HSE06 with spin-orbit coupling predicts that CaAl2Si2-type BaCd2As2 has an offset of the lowest direct bandgap above the fundamental bandgap (HSE06 hybrid functional with spin–orbit interaction) of 0.00 eV and a HSE06 energy gap without minus with spin-orbit interaction of 0.11 eV.
DD-r2SCANH with spin-orbit coupling gives wurtzite-stannite Ag2HgGeS4 an Eg^dir − Eg (DD-r2SCANH) of 0.00 eV.
DFT-r2SCAN gives Y2Ag3 (I4/mmm) a density of 7.45 g/cm^3, a ΔE vs. competing phases of 18 meV/atom, an E_coh of 3.67 eV/atom and a DOS at the Fermi level of 0.63 per eV per atom.
r2SCAN+rVV10 predicts that the Nb5Te4(120) surface (I4/m) (remark: perhaps lowered by a distortion) has a surface energy of 0.7 J/m².
r2SCAN+rVV10 predicts that Li2Ni2C (P4/mmm) has a bulk modulus B0 of 111 GPa.
DFT-r2SCAN gives Ti2WPd (Fm-3m) a density of 10.35 g/cm^3, an E_coh of 5.63 eV/atom and a DOS at the Fermi level of 0.36 per eV per atom.
DFT-r2SCAN predicts that Sc5Co (C2/m) has a largest local moment of 1.06 μ_B, a μ_0M_s of 0.00 T, a magnitude of the spin polarisation of the Fermi-level density of states of 0.00 % and an E(lowest non-FM order) − E(FM) of -4 meV per magnetic atom.
DFT-r2SCAN gives HfTa3Ga2 (Fmm2) a rigidity modulus of 121 GPa and a Young modulus of 297 GPa.
DFT-r2SCAN gives the Zr2Ru5SiB2(311) surface (P4/mbm) a work function Φ of 4.3 eV.
DFT-r2SCAN gives NdPdP (P63/mmc) a ΔHf of -1.4 eV/atom.
r2SCAN+rVV10 predicts that Li2CdSiSe4 (I-42m) has a magnetic moment of 0.0 μB/atom.
DFT-r2SCAN predicts that H in an interstitial position (H_{i}) in Cu2Zn (P-3m1) has an E_bind (single H interstitial) of -0.34 eV, an excess volume of the cell with one added H atom over the pristine cell of 3.0 Å3 and a change in total magnetization of the cell upon insertion of one H atom of 0.00 μ_B.
the study of doping limits (r2SCAN, against HSE06's band edges) predicts that CuCdGaS3 (Cm) has a CBM energy minus n-type Fermi-level pinning energy of 0.14 eV, a p-type pinning level E_pin − E_VBM of -0.07 eV and a higher of the two doping limits, each measured into the gap from its band edge of 0.14 eV.
r2SCAN+rVV10 predicts that Pb24AlSn8Te32 (Cm) (no spin) has a density of 7.60 g/cm^3, an E_coh of 3.27 eV/atom and a DOS at the Fermi level of 0.148 per eV per atom.
DFT-r2SCAN gives the Heusler Ir2MnGa(331) surface a work function Φ of 4.9 eV.
r2SCAN+rVV10 gives ThSbSe (P4/nmm) a density of 9.02 g/cm^3, an E_coh of 5.42 eV/atom and a DOS at the Fermi level of 0.434 per eV per atom.
revTPSS gives Y8TcSi7O28 (Cm) a ΔHf of -3.1 eV/atom.
DFT-r2SCAN predicts that Mn2Pt5Al (Pbam) (remark: the magnetic order is undecided) has a magnetic moment of 0.0 μB/atom.
r2SCAN+rVV10 predicts that Er2Ti2O7 (Fd-3m) has a mean atomic volume of 11 Å³ per atom.
DFT-r2SCAN predicts that the HfSnSe(111) surface (P4/nmm) has a work function Φ of 3.9 eV.
DFT-r2SCAN gives Ni4Ir3 (I4/mmm) a rigidity modulus of 135 GPa and a Young modulus of 345 GPa.
DFT-r2SCAN predicts that a neutral Cu vacancy (V_{Cu}) in CuZn2GaTe4 (I-42m) has a change in net magnetic moment per vacancy of 0.00 μ_B.
r2SCAN+rVV10 gives AgZn2InS4 (I-4) a density of 4.63 g/cm^3, a ΔE vs. competing phases of 11 meV/atom and an E_coh of 3.42 eV/atom.
r2SCANh gives Hf7Sn8GeO32 (Fmmm) a mean atomic volume of 12 Å³ per atom.
r2SCAN+rVV10 gives a neutral Ag vacancy (V_{Ag}) in Ag2HgSnTeSe3 (Cm) a change in net magnetic moment per vacancy of 0.00 μ_B.
DFT-r2SCAN predicts that the V3AsTe3(12-30) surface (P6_3/m) (remark: may be polar) has a surface energy of 0.7 J/m².
r2SCAN+rVV10 gives the (111) surface of Ba2ZnWO6 (Fm-3m) a surface energy of 1.2 J/m².
DFT-r2SCAN gives ZrNb5C4N2 (C2/m) (no spin) a ΔHf of -0.9 eV/atom.
DFT-HSE06 predicts that HgGa4As4S (R3m) has a computed bandgap of 1.1 eV.
DFT-PBEsol predicts that the (001) surface of V6Si5 (Ibam) has a surface energy of 2.5 J/m².
DFT-r2SCAN gives Sr2V3O9 (Cc) a mean atomic volume of 13 Å³ per atom.
DFT-r2SCAN predicts that the (001) surface of V2Ru (I4/mmm) has a work function Φ of 3.3 eV.